the reaction Al(Cp)* → Al* + (Cp)* on Al-terminated RuAl(100) was studied in r2SCAN+rVV10//rev-vdW-DF2 (remark: this method puts whole depositions too far uphill), where its reaction energy (each species adsorbed separately) equals -0.15 eV.

the reaction Cu(iPr-amd)* + O* → Cu(CH3CH(CH3)NC(CH3)NC(CH3)CH3)* + OH* on Cu(111) (iPr-amd: N,N'-diisopropylacetamidinate) was studied in r2SCAN+rVV10//rev-vdW-DF2 (remark: this method puts whole depositions too far uphill), where its reaction energy (each species adsorbed separately) equals -0.54 eV.

Within RPBE//rev-vdW-DF2, the reaction Ir(cyclo[C(CHCH3)CHCHCHCH])(cod)* → Ir(cod)* + cyclo[C(CHCH3)CHCHCHCH]* on Si-terminated IrSi(011) (axes b < a < c) (cod: 1,5-cyclooctadiene) (remark: this method puts whole depositions too far uphill) is found to have a reaction energy (each species adsorbed separately) of -1.30 eV.

CH3C(C)CHCCH3* + O* -> CH3C(C)CHCCH2* + OH* on Ru (0001) was studied in rev-vdW-DF2 (remark: not checked against measurements), where its reaction energy (each species adsorbed separately) equals 0.45 eV.